Calculated properties

[r2SCAN] InCu5Ga2 in I4/mmm (remark: doubtful: the cell and its end members may not have kept one structure): mixing energy relative to In₃Ga and Cu₃Ga in the Pm-3m structure = 96.72 meV/atom